At the r2SCAN+rVV10 shifted to the HSE06 gap level, C17H15CuNO4 [P-1] shows an onset of direct absorption at 1 per μm of 3.77 eV, a theoretical onset above band gap of 0.43 eV, an onset of direct absorption at 10 per μm of 4.47 eV, a direct absorption at 589 nm of 0.00 per μm and an efficiency of an ideal solar cell 0.5 μm thick by direct absorption of 0.3 %.
According to r2SCAN shifted to the HSE06 gap, Na2SrTa2O7 [I4/mmm, #139] has an onset of direct absorption at 1 per μm of 4.87 eV, a theoretical onset above band gap of 1.26 eV, an onset of direct absorption at 10 per μm of 5.52 eV, a direct absorption at 589 nm of 0.00 per μm and an efficiency of an ideal solar cell 0.5 μm thick by direct absorption of 0.0 %.
At the r2SCAN+U shifted to the HSE06 gap level, CrTaO4 [P21/c, #14] shows an onset of direct absorption at 1 per μm of 4.06 eV, a theoretical onset above band gap of 0.58 eV, an onset of direct absorption at 10 per μm of 4.59 eV, a direct absorption at 589 nm of 0.00 per μm and an efficiency of an ideal solar cell 0.5 μm thick by direct absorption of 0.1 %.
According to r2SCAN shifted to the HSE06 gap, perovskite NaMgH3 has an onset of direct absorption at 1 per μm of 5.14 eV, a theoretical onset above band gap of 0.62 eV, an onset of direct absorption at 10 per μm of 5.57 eV, a direct absorption at 589 nm of 0.00 per μm and an efficiency of an ideal solar cell 0.5 μm thick by direct absorption of 0.0 %.
At the r2SCAN shifted to the HSE06 gap + SOC level, SrICl [P21/m, #11] shows an onset of direct absorption at 1 per μm of 5.25 eV, a theoretical onset above band gap of 0.16 eV, an onset of direct absorption at 10 per μm of 5.62 eV, a direct absorption at 589 nm of 0.00 per μm and an efficiency of an ideal solar cell 0.5 μm thick by direct absorption of 0.0 %.
According to r2SCAN+rVV10 shifted to the HSE06 gap, Cs2CdZn2S4 [C2/m, #12] has an onset of direct absorption at 1 per μm of 3.73 eV, a theoretical onset above band gap of 0.60 eV, an onset of direct absorption at 10 per μm of 4.37 eV, a direct absorption at 589 nm of 0.00 per μm and an efficiency of an ideal solar cell 0.5 μm thick by direct absorption of 0.6 %.
According to r2SCAN shifted to the HSE06 gap, Rb3HSe2O8 [C2/c, #15] has an onset of direct absorption at 1 per μm of 6.71 eV, a theoretical onset above band gap of 0.74 eV, an onset of direct absorption at 10 per μm of 7.15 eV, a direct absorption at 589 nm of 0.00 per μm and an efficiency of an ideal solar cell 0.5 μm thick by direct absorption of 0.0 %.
At the r2SCAN+rVV10 shifted to the HSE06 gap level, C14H28CdN2O12S2 [P-1] shows an onset of direct absorption at 1 per μm of 5.42 eV, a theoretical onset above band gap of 0.23 eV, an onset of direct absorption at 10 per μm of 5.49 eV, a direct absorption at 589 nm of 0.00 per μm and an efficiency of an ideal solar cell 0.5 μm thick by direct absorption of 0.0 %.
According to r2SCAN+U shifted to the HSE06 gap, Cr(SeO3)F [P-1] has an onset of direct absorption at 1 per μm of 4.32 eV, a theoretical onset above band gap of 0.19 eV, an onset of direct absorption at 10 per μm of 5.29 eV, a direct absorption at 589 nm of 0.00 per μm and an efficiency of an ideal solar cell 0.5 μm thick by direct absorption of 0.0 %.
According to r2SCAN+rVV10 shifted to the HSE06 gap, PS2F [Pnna, #52] has an onset of direct absorption at 1 per μm of 3.31 eV, a theoretical onset above band gap of 0.46 eV, an onset of direct absorption at 10 per μm of 3.61 eV, a direct absorption at 589 nm of 0.00 per μm and an efficiency of an ideal solar cell 0.5 μm thick by direct absorption of 2.0 %.
At the r2SCAN+rVV10 shifted to the HSE06 gap level, NaBaBSe3 [C2/m, #12] shows an onset of direct absorption at 1 per μm of 3.25 eV, a theoretical onset above band gap of 0.65 eV, an onset of direct absorption at 10 per μm of 3.68 eV, a direct absorption at 589 nm of 0.00 per μm and an efficiency of an ideal solar cell 0.5 μm thick by direct absorption of 2.7 %.
At the r2SCAN+rVV10 shifted to the HSE06 gap level, C14H16N2O2 [P21, #4] shows an onset of direct absorption at 1 per μm of 4.26 eV, a theoretical onset above band gap of 0.04 eV, an onset of direct absorption at 10 per μm of 4.26 eV, a direct absorption at 589 nm of 0.00 per μm and an efficiency of an ideal solar cell 0.5 μm thick by direct absorption of 0.0 %.
According to r2SCAN shifted to the HSE06 gap, AcZnTaO5 [C2/c, #15] has an onset of direct absorption at 1 per μm of 5.46 eV, a theoretical onset above band gap of 0.29 eV, an onset of direct absorption at 10 per μm of 5.78 eV, a direct absorption at 589 nm of 0.00 per μm and an efficiency of an ideal solar cell 0.5 μm thick by direct absorption of 0.0 %.
According to r2SCAN+rVV10 shifted to the HSE06 gap, RbNaTiBr6 [P312, #149] has an onset of direct absorption at 1 per μm of 2.97 eV, a theoretical onset above band gap of 0.05 eV, an onset of direct absorption at 10 per μm of 3.05 eV, a direct absorption at 589 nm of 0.00 per μm and an efficiency of an ideal solar cell 0.5 μm thick by direct absorption of 4.8 %.
At the r2SCAN shifted to the HSE06 gap level, Sc2TiO5 [Cmc21, #36] shows an onset of direct absorption at 1 per μm of 5.04 eV, a theoretical onset above band gap of 0.06 eV, an onset of direct absorption at 10 per μm of 5.42 eV, a direct absorption at 589 nm of 0.00 per μm and an efficiency of an ideal solar cell 0.5 μm thick by direct absorption of 0.0 %.
According to r2SCAN shifted to the HSE06 gap, Na2MgSn2S6 [C2/m, #12] has an onset of direct absorption at 1 per μm of 3.10 eV, a theoretical onset above band gap of 0.52 eV, an onset of direct absorption at 10 per μm of 3.53 eV, a direct absorption at 589 nm of 0.00 per μm and an efficiency of an ideal solar cell 0.5 μm thick by direct absorption of 3.5 %.